Computed values

thallium nickel fluoride (TlNi3F7) (Imma) was studied in PBE+U, where its formation enthalpy equals -2.2 eV/atom. Within HSE06@PBE, magnesium iodide (MgI2) (R-3m) is found to have a theoretical min. direct gap of 4.628 eV. In the lab, CdF2 (Fm-3m) shows a Poisson's ratio of 0.358 (fluorite, 295 K, Hill average of single-crystal constants, ultrasonic pulse), a longitudinal speed of sound of 4.829 km/s (fluorite, 295 K, Hill average of single-crystal constants, ultrasonic pulse), a transverse speed of sound of 2.274 km/s (fluorite, 295 K, Hill average of single-crystal constants, ultrasonic pulse) and a Debye temperature of 328.5 K (fluorite, calorimetric). fluorite CdF2 was studied in DFT-PBEsol, where its ν_VRH equals 0.372, its longitudinal sound velocity vl (polycrystalline) equals 4.849 km/s, its polycrystalline transverse sound velocity equals 2.188 km/s and its Debye characteristic temperature from elastic data equals 312.8 K. Cs4NaLiSb2Cl12 (I4/mmm) (-3% uniaxial strain along [001]) was studied in PET-OMat-S+D3(BJ) (machine-learned potential), where its elastic strain energy equals 4.588 meV atom⁻¹ and its σ_uniaxial (tensile > 0) equals -1.673 GPa. As measured, SiC (P63mc) has an electron mass of 0.36 m_e (4H, conductivity). 4H-SiC was studied in DFT-PBEsol, where its electron band mass equals 0.35 mₑ. AgBF4 (Cmcm) was studied in DFT-r2SCAN, where its static εr equals 5. CrTiCN (Pmmm) (+4.5% shear strain between [010] and [001]) was studied in MACE-MPA-0 (machine-learned potential), where its elastic strain energy equals 5.796 meV atom⁻¹ and its stress in shear equals 4.700 GPa. Within vdW-DF2, ZrNBr (Pmmn) is found to have a hole conductivity effective mass (directional harmonic mean) of 0.771 mₑ.